DFT results

formula & space group & method & V/N [Å³ per atom] \\
\hline
Be2ZnCdSTe3 & C2 & PBEsol & 24.0 \\
Ir$_{2}$Co & I4/mmm & PBEsol & 12.9 \\
Sc$_{4}$FeGa$_{3}$ & P4/mmm & PBEsol & 17.2 \\
MgZn$_{3}$S$_{3}$Se & P3m1 & HSE06 & 21.4 \\